First-principles data

Within optB88-vdW//rev-vdW-DF2, H₂ adsorbed on the Mo/N-terminated (001) surface of β-Mo₂N (remark: the same calculation in rev-vdW-DF2 missed its lab check) is found to have an adsorption energy (negative if bound) of -0.55 eV.